Simulation summary

| formula | symmetry | system | functional | remark | surface energy per unit area [J/m2] |
|---|---|---|---|---|---|
| Ir3Ru (110) surface | #123 | thickness t = 9.5 Å | HISS | doubtful: it includes the strain energy of another functional's geometry | 3.81 |
| Ni3Fe2Mn (100) surface | #12 | thickness t = 3.7 Å | DFT (r2SCAN) | - | 2.29 |
| Ga3RhSr (100) surface | #107 | thickness t = 6.5 Å | PET-MAD-S 1.6 (machine-learned potential) | - | 0.95 |
| NbZrSb (001) surface | #139 | thickness t = 22.3 Å | DFT (r2SCAN) | - | 1.02 |
| LaRhNP | P4/nmm | (100) surface, 7.8 Å film | mBEEF | doubtful: it includes the strain energy of another functional's geometry | 1.30 |
| AlNbHf2 (010) surface | #63 | thickness t = 14.8 Å | hybrid DFT (HSE06) | doubtful: it includes the strain energy of another functional's geometry | 2.25 |
| Ni2Ti (10-10) surface | #194 | thickness t = 12.2 Å | HSE03 | doubtful: it includes the strain energy of another functional's geometry | 2.25 |
| Zn5Ag4 (100) surface | #139 | thickness t = 8.2 Å | r2SCAN+SOC | doubtful: it includes the strain energy of another functional's geometry | 1.06 |
| RhBaTeO6 (11-20) surface | #149 | thickness t = 10.5 Å | WC | doubtful: it includes the strain energy of another functional's geometry | 1.03 |
| GaRh6Sc5 (001) surface | #71 | thickness t = 13.3 Å | hybrid DFT (HSE06) | doubtful: it includes the strain energy of another functional's geometry | 1.92 |
| CrVTaC2 (11-20) surface | #160 | thickness t = 7.4 Å | PET-OMat-S (machine-learned potential) | - | 2.94 |
| PdLa3 (100) surface | #62 | thickness t = 7.2 Å | r2SCAN+SOC | - | 0.88 |
| Cu2O3 (110) surface | #43 | thickness t = 7.5 Å | DFT (LDA) | doubtful: it includes the strain energy of another functional's geometry | 1.11 |
| HT-PtTiGe (010) surface | - | thickness t = 5.8 Å | DFT (LDA) | doubtful: it includes the strain energy of another functional's geometry | 2.29 |
| Al2Co3Ti2 (11-20) surface | #160 | thickness t = 5.5 Å | EAM (force field) | doubtful: the cells may differ in a second way, such as a distortion that only some of them made, so their differences needn't come from the stated change | 1.57 |
| PdPb2Cl6 (001) surface | #14 | thickness t = 12.1 Å | DFT (r2SCAN) | - | 0.18 |
| double perovskite MnCoY2O6 (010) surface | - | thickness t = 8.3 Å | DFT (r2SCAN) | - | 1.56 |
| Pd2Mg5Sr (010) surface | #71 | thickness t = 12.2 Å | DFT (r2SCAN) | - | 0.78 |
| Hf5CN4 (001) surface | #139 | thickness t = 11.3 Å | hybrid DFT (HSE06) | doubtful: it includes the strain energy of another functional's geometry | 1.72 |
| Ti2HfSiO8 (010) surface | #44 | thickness t = 9.7 Å | DFT (r2SCAN) | - | 1.05 |
| NbRbAsO5Cl (100) surface | #129 | thickness t = 6.7 Å | DFT (r2SCAN) | - | 0.42 |
| Mn4NbP2 (100) surface | #136 | thickness t = 10.0 Å | MACE-MPA-0 (machine-learned potential) | - | 1.95 |
| ordered In0.8Al0.2Sb (100) surface | #119 | thickness t = 9.1 Å | DFT (r2SCAN) | - | 0.46 |
| Zn3Ni2Hf2 (001) surface | #12 | thickness t = 11.6 Å | hybrid DFT (HSE06) | doubtful: it includes the strain energy of another functional's geometry | 1.58 |